With r2SCAN+rVV10, we obtain for NaNbO(SeO$_3$)$_2$ (space group #36) a stiffness matrix element C$_{11}$ of 59.6 GPa, a stiffness matrix element C$_{12}$ of 25.5 GPa, a stiffness matrix element C$_{13}$ of 17.1 GPa, a stiffness matrix element C$_{22}$ of 52.9 GPa, a stiffness matrix element C$_{23}$ of 14.8 GPa and a stiffness matrix element C$_{33}$ of 167 GPa.
Calculations on K2SmP2S7 (space group No. 5) with r2SCAN+rVV10 yield a stiffness matrix element C$_{46}$ of 0.7 GPa.
Calculations on BaCu$_2$O$_4$ (space group #88) with r2SCAN meta-GGA yield a stiffness matrix element C$_{16}$ of -16.4 GPa.
With r2SCAN+U, we obtain for BaYMn2O5 (space group P4/nmm) a stiffness matrix element C$_{11}$ of 337 GPa, a stiffness matrix element C$_{12}$ of 92.0 GPa, a stiffness matrix element C$_{13}$ of 63.0 GPa, a stiffness matrix element C$_{33}$ of 175 GPa, a stiffness matrix element C$_{44}$ of 55.6 GPa and a stiffness matrix element C$_{66}$ of 57.5 GPa.
With r2SCAN meta-GGA, we obtain for Ni3InAl2 (space group P4/mmm) a stiffness matrix element C$_{11}$ of 214 GPa, a stiffness matrix element C$_{12}$ of 145 GPa, a stiffness matrix element C$_{13}$ of 118 GPa, a stiffness matrix element C$_{33}$ of 242 GPa, a stiffness matrix element C$_{44}$ of 93.2 GPa and a stiffness matrix element C$_{66}$ of 105 GPa.
Calculations on YMg$_4$Pt (space group #51) with r2SCAN meta-GGA yield a stiffness matrix element C$_{44}$ of 43.5 GPa, a stiffness matrix element C$_{55}$ of 34.3 GPa and a stiffness matrix element C$_{66}$ of 52.9 GPa.
With r2SCAN meta-GGA, we obtain for YSc$_2$ZnO (space group #123) a stiffness matrix element C$_{11}$ of 193 GPa, a stiffness matrix element C$_{12}$ of 62.5 GPa, a stiffness matrix element C$_{13}$ of 42.3 GPa, a stiffness matrix element C$_{33}$ of 213 GPa, a stiffness matrix element C$_{44}$ of 65.1 GPa and a stiffness matrix element C$_{66}$ of 83.9 GPa.
With r2SCAN+U, we obtain for CrF3 (space group Pnma) a stiffness matrix element C$_{44}$ of 27.4 GPa, a stiffness matrix element C$_{55}$ of 105 GPa and a stiffness matrix element C$_{66}$ of 23.1 GPa.
With r2SCAN+rVV10, we obtain for Y5SbS5 (space group C2/m) a stiffness matrix element C$_{46}$ of -1.6 GPa.
Calculations on La4AgN (space group No. 59) with r2SCAN meta-GGA (remark: elastically unstable) yield a stiffness matrix element C$_{11}$ of 57.7 GPa, a stiffness matrix element C$_{12}$ of 22.4 GPa, a stiffness matrix element C$_{13}$ of 31.2 GPa, a stiffness matrix element C$_{22}$ of 61.4 GPa, a stiffness matrix element C$_{23}$ of 35.5 GPa and a stiffness matrix element C$_{33}$ of 55.6 GPa.
With r2SCAN meta-GGA, we obtain for Sn$_4$O(PO$_4$)$_2$ (space group #14) a stiffness matrix element C$_{11}$ of 46.7 GPa, a stiffness matrix element C$_{12}$ of 12.0 GPa, a stiffness matrix element C$_{13}$ of 1.8 GPa, a stiffness matrix element C$_{22}$ of 63.3 GPa, a stiffness matrix element C$_{23}$ of 7.8 GPa and a stiffness matrix element C$_{33}$ of 33.1 GPa.
Calculations on EuAu (space group #62) with r2SCAN meta-GGA yield a stiffness matrix element C$_{44}$ of 25.0 GPa, a stiffness matrix element C$_{55}$ of 18.5 GPa and a stiffness matrix element C$_{66}$ of 29.9 GPa.
Calculations on Ba$_3$Mg$_2$Bi$_4$ (space group #12) with r2SCAN+rVV10 yield a stiffness matrix element C$_{11}$ of 58.7 GPa, a stiffness matrix element C$_{12}$ of 18.6 GPa, a stiffness matrix element C$_{13}$ of 15.4 GPa, a stiffness matrix element C$_{22}$ of 56.8 GPa, a stiffness matrix element C$_{23}$ of 28.9 GPa and a stiffness matrix element C$_{33}$ of 53.3 GPa.
With r2SCAN+rVV10, we obtain for C10H8CdClN3O2 (space group P-1) a stiffness matrix element C$_{11}$ of 20.6 GPa, a stiffness matrix element C$_{12}$ of 8.6 GPa, a stiffness matrix element C$_{13}$ of 8.4 GPa, a stiffness matrix element C$_{22}$ of 15.4 GPa, a stiffness matrix element C$_{23}$ of 6.6 GPa and a stiffness matrix element C$_{33}$ of 30.9 GPa.
Calculations on Pb2Sb2S5 (space group Pnma) with r2SCAN+rVV10 yield a stiffness matrix element C$_{44}$ of 18.3 GPa, a stiffness matrix element C$_{55}$ of 13.4 GPa and a stiffness matrix element C$_{66}$ of 13.3 GPa.
With r2SCAN+U, we obtain for Mg$_7$FeSi$_4$O$_{16}$ (space group #2) a stiffness matrix element C$_{45}$ of -0.5 GPa, a stiffness matrix element C$_{46}$ of -0.1 GPa and a stiffness matrix element C$_{56}$ of -2.5 GPa.
Calculations on Hf(AsO$_4$)F (space group #12) with r2SCAN meta-GGA yield a stiffness matrix element C$_{11}$ of 226 GPa, a stiffness matrix element C$_{12}$ of 52.5 GPa, a stiffness matrix element C$_{13}$ of 110 GPa, a stiffness matrix element C$_{22}$ of 292 GPa, a stiffness matrix element C$_{23}$ of 53.2 GPa and a stiffness matrix element C$_{33}$ of 253 GPa.
Calculations on CaCuP$_4$O$_{12}$ (space group #15) with r2SCAN meta-GGA yield a stiffness matrix element C$_{11}$ of 89.6 GPa, a stiffness matrix element C$_{12}$ of 44.0 GPa, a stiffness matrix element C$_{13}$ of 39.9 GPa, a stiffness matrix element C$_{22}$ of 117 GPa, a stiffness matrix element C$_{23}$ of 24.0 GPa and a stiffness matrix element C$_{33}$ of 31.1 GPa.
With r2SCAN+U, we obtain for La$_3$MoO$_6$ (space group #148) a stiffness matrix element C$_{15}$ of 4.5 GPa.
Calculations on Sc$_3$Hf$_2$Co$_2$ (space group #12) with r2SCAN meta-GGA yield a stiffness matrix element C$_{46}$ of 3.6 GPa.
Calculations on SrGaNbO5 (space group C2/c) with r2SCAN meta-GGA yield a stiffness matrix element C$_{44}$ of 34.4 GPa, a stiffness matrix element C$_{55}$ of 90.2 GPa, a stiffness matrix element C$_{66}$ of 48.7 GPa, a stiffness matrix element C$_{15}$ of 57.4 GPa, a stiffness matrix element C$_{25}$ of 11.5 GPa and a stiffness matrix element C$_{35}$ of -16.9 GPa.
Calculations on Mg$_2$Pd$_3$Zn$_4$ (space group #12) with r2SCAN meta-GGA yield a stiffness matrix element C$_{46}$ of 4.6 GPa.
Calculations on Sr$_2$LaTa$_3$O$_{11}$ (space group #71) with r2SCAN meta-GGA yield a stiffness matrix element C$_{11}$ of 378 GPa, a stiffness matrix element C$_{12}$ of 111 GPa, a stiffness matrix element C$_{13}$ of 78.8 GPa, a stiffness matrix element C$_{22}$ of 257 GPa, a stiffness matrix element C$_{23}$ of 59.6 GPa and a stiffness matrix element C$_{33}$ of 166 GPa.
Calculations on skutterudite Co$_2$Ge$_3$S$_3$ with r2SCAN meta-GGA yield a stiffness matrix element C$_{11}$ of 236 GPa, a stiffness matrix element C$_{12}$ of 54.0 GPa, a stiffness matrix element C$_{13}$ of 63.5 GPa, a stiffness matrix element C$_{33}$ of 235 GPa, a stiffness matrix element C$_{44}$ of 97.7 GPa and a stiffness matrix element C$_{14}$ of 10.5 GPa.